First-principles data

F-precovered Ir(211) (12.8 F per nm²) with adsorbed SiH3SiH2 (slab cell with a surface area of 1.09 nm²) was studied in rev-vdW-DF2 (remark: the layer rearranges into a higher form than its reference, and a lower one may exist; an adsorbate has partly split; an adsorbed state may be short-lived), where its net Bader charge of the adsorbate equals 2.06 e, its work function change upon adsorption, ΔΦ equals -0.93 eV and its highest harmonic vibrational frequency of the adsorbate equals 2205 cm⁻¹.
Within r2SCAN with HSE06 band edges, the Pb_Ga defect in ordered Ga0.875Al0.125As (No. 216) (atomically ordered alloy, substitution at the 4a Wyckoff site, 4 neighbouring As atoms, average site–As distance 2.46 Å) (remark: this method missed its lab check on levels) is found to have a ZPL (h⁺ capture at q = 0) of 1.27 eV, a relaxation energy for hole capture in charge state 0 of 0.14 eV, a mean energy of the phonons coupled to hole capture by a centre of charge 0 of 24 meV, a lower limit of the Huang-Rhys parameter for hole capture at q = 0 of 5.7, a classical barrier ΔEb for non-radiative hole capture in the 0 charge state of 2.31 eV and a free-to-bound emission linewidth at 300 K (hole capture in charge state 0) of 0.21 eV.
the aqueous cleavage, by acid hydrolysis with H3O⁺, of the Y-O bond of Y(OH)2(H2O)-OSi(OH)3 in a cluster model of yttrium silicate (3 more waters included explicitly, 1 mol dm⁻³ etchant, proceeds by hydrolysis) was studied in PBE0-D3(BJ)/SMD//B3LYP-D4 (remark: this method missed its lab check; the metal has fewer neighbors than in many solids, so may react far more easily than its film; the metal may hold too few waters; ωB97M-V's barriers on metals are below measured ones; forms with a further bridge, which can be much lower, were left out), where its overall free-energy barrier ΔG‡ (25 °C, largest climb from the reactants or any earlier minimum) equals 40.6 kJ mol⁻¹ and its log10 of the Eyring rate constant per bond (s⁻¹) at 25 °C and 1 M etchant equals 5.7.
A Ta atom (bonded to 5 N, and to N of the surface) of intact adsorbed Ta(NMe2)5 on clean (0001) surface of β-Si3N4 (surface coverage 0.67 nm⁻²) was studied in r2SCAN ΔSCF on r2SCAN+rVV10 geometries (remark: not checked against measurements; the surface is metastable, as it has a lower form; at best metastable, as a reacted form is lower; less sure for a transition metal in a compound), where its initial-state part of the Ta 4f7/2 shift (relative to Ta bonded to 5 N in gaseous Ta(NMe2)5) equals 3.20 eV.
Ga-O bond breaking by H2O2(aq), without O-O scission, in Ga2O3 modeled as a Ga(OH)2(H2O)-OGa(OH)2(H2O) cluster (plus 3 explicit H2O, etchant conc. 1 M, route beginning with attachment of the incoming group to the metal) was studied in ωB97M-V/SMD//B3LYP-D4 (remark: this method missed its lab check; includes the metal's uptake of water; the metal may hold too few waters; forms with a further bridge, which can be much lower, were left out), where its relative free energy ΔG of IM1 at 25 °C (bond still intact, new ligand other than water at the metal centre, separated reactants taken as zero) equals 3.8 kJ mol⁻¹.
Within ωB97M-V//r2SCAN+rVV10, the reaction Ge* + TiCl4(g) → [1 Ti in Ge's place]* + GeCl4(g) at a top Ge atom (originally bonded to 5 O) on bare (110) surface of rutile GeO2 (1.43 nm² slab cell) (remark: not checked against measurements; sensitive to the slab's thickness) is found to have a reaction energy of the conversion of -0.75 eV.
Within r2SCAN+rVV10//rev-vdW-DF2, N adatom on the Mo(110) surface with an initial Cl areal density of 8.9 nm⁻² (slab cell with a surface area of 1.12 nm²) (remark: the same calculation in rev-vdW-DF2 missed its lab check on clean surfaces; the layer rearranges into a higher form than its reference, and a lower one may exist) is found to have a formation energy with NH3(g) and H2(g) as reference states of -0.03 eV and a shift in adsorption energy vs. the clean surface (positive if weaker) of 0.93 eV.
Within PBEsol ΔSCF on r2SCAN+rVV10 geometries, a C atom (bonded to O and Mo; one of 4 alike) of intact adsorbed Mo(CO)6 on bare Cu2O(111) (coverage 0.81 per nm²) (remark: not checked against measurements; another termination may be more stable; the surface is metastable, as it has a lower form; partly dissociated, with a bond stretched by over 18%; includes a rearrangement of the slab; a bond of the surface opens; less sure, as electrons probably drifted into a level that the hole pulls down) is found to have a C 1s XPS binding-energy shift w.r.t. C bonded to O and Mo in gas-phase hexacarbonylmolybdenum(0) of -1.51 eV.
gas-phase silyl group transfer between Pt(CH3)2(CO)2 and Si2H6 producing Pt(SiH3)(CH3)(CO)2 and SiH3CH3 was studied in PBE0-D3(BJ)//ωB97X-D3(BJ) (remark: not checked against measurements; a far lower saddle may exist), where its relative enthalpy ΔH of the singlet TS in step 2 of 2 at 298 K (separated reactants as zero) equals 87.6 kJ mol⁻¹.
Within r2SCAN on r2SCAN+rVV10 geometries, an F atom (bonded to W; F-W 1.80 Å; one of 3 alike) of intact adsorbed WF6 on AlN(0001) with a 3:4 ratio of adsorbed F to top-layer Al (surface coverage 1.00 nm⁻²) (remark: the slab has an unscreened polarization field; a bond of the surface opens) is found to have a net Bader charge of the fluorine atom in the ground state of -0.48 e.
CH3I on the Si-terminated ZrSi2(021) surface (axes c < a < b) was studied in optB88-vdW//rev-vdW-DF2 (remark: the same calculation in rev-vdW-DF2 missed its lab check on binding energies), where its G_ads (harmonic), 10 Pa, 200 °C equals 0.38 eV, its G_ads (harmonic), 10 Pa, 300 °C equals 0.60 eV and its G_ads (harmonic), 10 Pa, 400 °C equals 0.82 eV.
SiH3N(CH3)2 adsorbed on Si-terminated tetragonal WSi2(112) precovered with 6.4 Br per nm² (1.24 nm² cell) was studied in RPBE//rev-vdW-DF2 (remark: the same calculation in rev-vdW-DF2 missed its lab check on clean surfaces; the surface itself rearranges; the layer has a lower arrangement that the search missed; it binds differently on the clean surface), where its shift in adsorption energy vs. the clean surface (positive if weaker) equals 0.62 eV.
Within optB88-vdW on rev-vdW-DF2 geometries, an ordered monolayer of the phosphonic acid C6H7O3P (R-PO(OH)2 → RPO3H* + ½ H2, R = phenyl) on pristine Nb(110) (grafting density 5.21 molecules/nm², 2 per simulation cell) (remark: this kind of calculation missed its lab check; such changes were mostly too negative; noisy by about 0.05 eV; a packing that reacted further is lower, so the layer may not last) is found to have an overlayer-induced change in work function ΔW of -2.62 eV.
a Ga vacancy near the interface of SiO2 on the polar faces of Al0.25Ga0.75N (1.2 Å into the Al0.25Ga0.75N from interface 2, the N face, (000-1), of Al0.25Ga0.75N against SiO2, at a site bonded to 4 N) was studied in HSE06 (remark: one site in one model; the defect moves or rebonds away from this site), where its total spin magnetic moment (q = -1) equals 2 μB, its shortest N–N internuclear distance across the vacancy with defect charge q = -1 equals 2.82 Å and its maximum Hirshfeld spin moment on a single atom (N), charge state -1 equals 0.67 μB.
P_Te–V_Zn in cubic ZnTe (ground-state structure at each charge state q) was studied in r2SCAN (remark: the pair may not be bound; not checked against measurements), where its ε(−1/−2) − Ev equals 0.23 eV, its pressure coefficient of the (-1/-2) charge transition level with respect to the valence band edge equals -84 meV/GPa and its linear pressure coefficient of E_CBM − ε(-1/-2) equals 185 meV/GPa.
Within ωB97M-V//r2SCAN+rVV10, the reaction O-H* + Ru(EtCp)(dmpd) → O-Ru(EtCp)* + Hdmpd (first ligand exchange; dmpd = 2,4-dimethylpentadienyl) on hydroxylated (-111) surface of monoclinic HfO2, bearing 2.3 terminal and 2.3 bridging OH groups per square nanometre (in-plane supercell area 1.31 nm²) (remark: r2SCAN+rVV10 missed its lab check on barriers; the saddle may be that of another motion) is found to have a forward barrier, highest climb from a minimum to a saddle point of 1.48 eV, a saddle-point energy relative to the separated reactants of 0.30 eV and a ΔE‡_rev, largest rise from a minimum to a saddle of 0.70 eV.
Within r2SCAN, Cu1 I1 (No. 216) (tensile loading in the [111] direction, uniaxial stress state) is found to have a length of the most stretched Cu–I bond at 12.5% tensile strain of 2.748 Å, a length of the most stretched Cu–I bond at 13.8% tensile strain of 2.815 Å, a length of the most stretched Cu–I bond at 14.4% tensile strain of 2.860 Å and a length of the most stretched Cu–I bond at 15% tensile strain of 3.483 Å.
Within PBEsol, Ni (No. 225) (tensile loading in the [100] direction, uniaxial stress state) (remark: past the first instability in PBEsol) is found to have an ε_trans along [010] at ε_axial = +15% of -3.8 %, an ε_trans along [010] at ε_axial = +17.5% of -4.3 %, an ε_trans along [010] at ε_axial = +20% of -4.8 %, an ε_trans along [010] at ε_axial = +22.5% of -5.1 %, an ε_trans along [010] at ε_axial = +25% of -5.4 % and an ε_trans along [010] at ε_axial = +27.5% of -5.7 %.
The Ta_Al defect in alpha-Al2O3 (net spin moment: 3 μB for charge -1, 2 μB for charge -2) was studied in HISS (remark: such values missed their lab check), where its reorganization energy in charge state -1, from the optimized geometry of charge state -2 equals 2.51 eV.
Within ωB97M-V/SMD//B3LYP-D4 with no outer waters, the reaction of [Zn(H2O)6]²⁺ with C6H12NO4⁻ in water to give [Zn(C6H12NO4)(H2O)2]⁺ and 4 H2O (ligand, in any protonation state: bicinate) (remark: this method missed its lab check; the method's mean absolute error on like measurements is 9.3 log units) is found to have a log10 of the complex formation constant at 25 °C of 17.4 and a standard Gibbs free energy of reaction at 25 °C of -99.1 kJ mol⁻¹.
Interstitial K in rhombohedral Bi2Te3 (R-3m) was studied in r2SCAN+rVV10, where its nearest-neighbor K-Te distance (charge state +1) equals 3.13 Å.
Within RPBE, an individual Ag atom on an uncovered RuO2(110) substrate (remark: the same calculation in r2SCAN+rVV10 missed its lab check on barriers; the search for paths was incomplete; the slab's magnetism may be an artefact) is found to have a lowest hopping diffusion barrier of 0.079 eV and an adatom migration barrier for hopping in the second most favourable direction of 0.312 eV.
Within binary-encounter-Bethe (BEB) theory on G0W0 levels//ωB97X-D3(BJ), gaseous TaCl3 (name: tantalum trichloride) (remark: not checked against measurements; a ground state's spin is unsure; spin-contaminated) is found to have a k_ion (Maxwellian electrons, kBT = 2 eV) of 7.7e-16 m³/s, a k_ion (Maxwellian electrons, kBT = 3 eV) of 4.7e-15 m³/s, a k_ion (Maxwellian electrons, kBT = 5 eV) of 2.6e-14 m³/s and a k_ion (Maxwellian electrons, kBT = 10 eV) of 1.2e-13 m³/s.
interstitial O near the interface of Hf0.5Zr0.5O2/SiO2 on Si(001) (1.5 Å into the amorphous SiO2 from interface 2, the first interface of SiO2 with Hf0.5Zr0.5O2, bonded to 1 O + 1 Si at charge 0, bonded to 2 Si at charge -2) was studied in TASK (remark: one site in one model; one charge is only metastable; not converged with the cell's size; the same calculation in HSE06 missed its lab check), where its 0/-2 CTL with respect to the VBM of Si equals -1.41 eV.
Within r2SCAN-D4/SMD//B3LYP-D4, silicon–carbon bond cleavage by H3PO4 under aqueous conditions for SiC or SiCO modeled as the cluster SiF3-CH2SiH3 (with 3 extra explicit water molecules and 1 M etchant, via an associative route) (remark: this method missed its lab check; the change with temperature is unreliable) is found to have a log10 of the Eyring rate constant per bond (s⁻¹) at 80 °C and 1 M etchant of -8.7 and a log10 of the Eyring rate constant per bond (s⁻¹) at 160 °C and 1 M etchant of -6.7.
Within DD-r2SCAN, the V_Si defect in zircon-type ZrSiO4 (total spin moment of 0 μB in the -2 charge state and 1 μB in the -3 charge state, with a metastable structure in the -2 charge state) (remark: one charge is never the lowest (negative U)) is found to have a configuration-coordinate difference ΔQ between the q = -2 and q = -3 equilibrium geometries of 6.46 amu^½ Å and a largest single-atom relaxation between charge states -2 and -3 of 1.21 Å.
Cl_O–Y_Zr in m-ZrO2 (ground-state structure at each charge state q) was studied in HSE06 (remark: the supercell may bias an open shell's anisotropy; unreliable, as a carrier is only weakly bound; not checked against measurements), where its gradient of formation energy against tensile biaxial strain, (001) plane, charge -1, p-type limit (EF at VBM) equals -392 meV/% and its strain sensitivity of the charged-state formation energy at the VBM, q = -1, uniaxial tensile stress along [100], signed per unit tensile strain equals -88 meV/%.
Within PBEsol on r2SCAN geometries, amorphous Si2N2O with one added Ni atom (q = +2 e, Fermi level in mid-gap, arithmetic mean over the global-minimum sites of the cells) (remark: not checked against measurements; a learned potential made the glass; the guest binds to a flaw of the glass in some cells) is found to have a solution energy with bulk nickel as the reference state of 4.15 eV and a solution energy relative to a free Ni atom of -1.30 eV.
diffusion of the pair of substitutional Zr and a vacancy on Al sites along the Σ5 (310)[001] symmetric tilt grain boundary in CsCl-type IrAl was studied in r2SCAN (remark: not checked against measurements), where its migration barrier along [001] equals 3.44 eV.
Within HSE06-D3(BJ)//r2SCAN+rVV10, the etch step (*Si)2SiI2 + I(g) → (*Si)SiI3 + *Si• (I• breaking the Si-Si back bond; once the site has reacted with 1 HI) on Si(111) with every top Si atom bearing a single H (1.15 nm² slab cell) (remark: this method missed its lab check on barriers; a barrierless path may exist; a lower path may exist; its electronic state is in doubt; semilocal DFT tends to lower or remove radicals' barriers; the path was followed in a higher electronic state) is found to have a forward activation barrier starting from the adsorbed reactant of 0.91 eV and an Eb,rev of 0.66 eV.
Within HSE06, interstitial O near the interface of amorphous HfO2 on amorphous SiO2 (3.4 Å into the amorphous HfO2 from interface 2, bonded to 2 O at charge +2, bonded to 4 Hf at charge -2) (remark: one site in one model; a metastable level; not converged with the cell's size; its depth differs with its charge; this method missed its lab check; includes rebonding) is found to have a configuration-coordinate difference ΔQ between the +2 and +1 charge states of 16.1 amu^½ Å.
Within optB86b-vdW on r2SCAN geometries, Sb migration by the vacancy mechanism in Ru2Al3 (I4/mmm) (starting from Sb on Ru's site and a vacancy of Ru, whose lowest pair has Sb moved to Al's site) (remark: not checked against measurements; the host rearranges differently round the pair and the lone vacancy) is found to have a solute–vacancy binding energy (positive = attractive) of 0.84 eV.